BeZr₂Si₂As₂ (001) surface (space group P4̄m2, no. 115) | GGA-PBEsol | surface energy 1.39 J/m2
Pt₂LaLiO₄ (100) surface (space group P4₂/mmc, no. 131) | r²SCAN | surface energy 0.93 J/m2
Sn₂CdHgCs₄ (001) surface (space group P4₂/m, no. 84) | r²SCAN+rVV10 | surface energy 0.20 J/m2
ScYNa₂SeS₃ (011̄8) surface (space group R3m, no. 160) | r²SCAN | surface energy 0.48 J/m2
Sn₆CaBa (112) surface (space group P4/mmm, no. 123) | LDA | surface energy 0.53 J/m2
CuAuAl2Te4 (space group I-42m), (102) surface | r²SCAN | surface energy 0.28 J/m2
CaPt3O6 (space group C2/m), (10-1) surface | r²SCAN | surface energy 0.28 J/m2
GaZn₂Ag₂YTe₂O₁₂ (101) surface (space group I4₁/acd, no. 142) | r²SCAN (remark: may be polar) | surface energy 1.08 J/m2
Co3Sn2Ge (space group P6/mmm), (0001) surface | r²SCAN | surface energy 1.05 J/m2
PtRh₃Y₃LaSbTe₃ (010) surface (space group Amm2, no. 38) | r²SCAN+rVV10 | surface energy 1.32 J/m2
WRb₂OF₆ (010) surface (space group Cm, no. 8) | r²SCAN+U+rVV10 | surface energy 0.26 J/m2
Re₂Mo₃C₄ (101̄4) surface (space group R3m, no. 160) | r²SCAN | surface energy 3.19 J/m2
WBe₃N₄ (111) surface (space group P4̄3m, no. 215) | r²SCAN | surface energy 1.77 J/m2
AlHgCsSe₃ (021) surface (space group C2/c, no. 15) | r²SCAN | surface energy 0.21 J/m2
ZnCd₂MgSb₄ (102) surface (space group P2₁, no. 4) | r²SCAN (remark: perhaps lowered by a distortion) | surface energy 0.43 J/m2
Cu3Sn2Si3P6 (space group I-43m), (110) surface | GGA-PBEsol | surface energy 0.96 J/m2
rhombohedral CoLaO₃ (101̄4) surface, non-spin-polarized | r²SCAN | surface energy 1.48 J/m2
alpha-Bi2O3 (space group P21/c), (21-3) surface | r²SCAN+rVV10 | surface energy 0.61 J/m2
Cu₂Ba (0001) surface (space group P6/mmm, no. 191) | r²SCAN | surface energy 0.81 J/m2
InRu₄Sc₃ (110) surface (space group Im3̄m, no. 229) | r²SCAN | surface energy 1.94 J/m2
SnZn₂SiAs₄ (121) surface (space group I4̄, no. 82) | r²SCAN | surface energy 0.75 J/m2
Ca2CrRe2O12 (space group P21), (10-1) surface, no spin | r²SCAN | surface energy 0.31 J/m2
Sr₂LiGe₃ (011) surface (space group Fddd, no. 70) | r²SCAN+rVV10 | surface energy 0.76 J/m2
TaB (130) surface (space group Cmcm, no. 63) | r²SCAN | surface energy 3.68 J/m2